First-principles data

Compound & Case & Theory & Remark & Solute contribution to the specific grain boundary resistance [fΩ m²] & Area-normalized resistance [fΩ m²] & Mean electron reflection probability [%] & Specific Landauer conductance (per unit area) [×10¹⁵ S/m²] \\
\hline
Ta at the Σ19 (331) symmetric tilt grain boundary about [1-10] in fcc Cu & taking the place of copper atoms, 3.59 solute atoms per square nanometre & r²SCAN + Landauer transport & this method missed its lab check on pure metals' clean boundaries; may not be converged & 0.342 & 0.596 & 40.8 & 0.6848 \\
Mg at the Σ3 (111)[1-10] symmetric tilt grain boundary (coherent twin) in fcc Rh & substituting for Rh, 3.2 solute atoms per nm² & r²SCAN + Landauer transport & this method missed its lab check on pure metals' clean boundaries; may not be converged & 0.221 & 0.295 & 39.5 & 1.339 \\
Cu at the Σ3 (111)[1-10] symmetric tilt grain boundary (coherent twin) in fcc Al & substituting for Al, 2.89 solute atoms per nm² & LAK + Landauer transport & the same calculation in r2SCAN missed its lab check on pure metals' clean boundaries; the solute hardly binds there; the solute's site lies off the boundary plane; the functionals differ widely on the added resistance; may not be converged & -0.008 & 0.127 & 14.8 & 1.169 \\
Co at the Σ9 (114)[1-10] symmetric tilt grain boundary in fcc Ir & substituting for Ir, 3.19 solute atoms per nm² & r²SCAN + Landauer transport & this method missed its lab check on pure metals' clean boundaries; a lower structure may exist; the functionals differ widely on the added resistance; what a magnetic solute adds depends strongly on the functional; may not be converged & 0.052 & 0.602 & 55.3 & 0.9177 \\
Si solute at the Σ5 (310)[001] STGB in bcc W & at interstitial sites, 3.15 atoms nm⁻² of solute & PBEsol with spin–orbit coupling + Landauer transport & the same calculation in r2SCAN missed its lab check on pure metals' clean boundaries; the solute changed the boundary's structure; the functionals differ widely on the added resistance; may not be converged & -0.050 & 1.19 & 49.0 & 0.4112 \\
CsCl-type RuAl bicrystal with Co-for-Ru substitution at its Σ5 (210)[001] symmetric tilt boundary & solute coverage 0.84 atoms/nm² & LDA + Landauer transport & the same calculation in r2SCAN missed its lab check on pure metals' clean boundaries; what a magnetic solute adds depends strongly on the functional; may not be converged & 0.11 & 1.79 & 70.6 & 0.3937 \\
Sn impurity at the hcp Ru (20-21)[1-210] symmetric tilt GB & taking the place of ruthenium atoms, 1.39 solute atoms per square nanometre & LAK + Landauer transport & the same calculation in r2SCAN missed its lab check on pure metals' clean boundaries; may not be converged & 0.105 & 0.571 & 46.2 & 0.8099 \\
[1-10]-axis Σ11 (113) symmetric tilt CSL boundary with copper solute atoms in body-centred cubic molybdenum & taking the place of molybdenum atoms, 1.01 solute atoms per square nanometre & r²SCAN + Landauer transport & this method missed its lab check on pure metals' clean boundaries; may not be converged & 0.037 & 0.895 & 52.2 & 0.5831 \\
θ-CuAl2 symmetric tilt grain boundary (112)[1-10] with substitutional Zn on Al sites & solute coverage 1.21 atoms/nm² & r²SCAN + Landauer transport & this method missed its lab check on pure metals' clean boundaries; may include another fault beside the boundary; a lower structure may exist; may not be converged & -0.010 & 0.578 & 36.5 & 0.6310 \\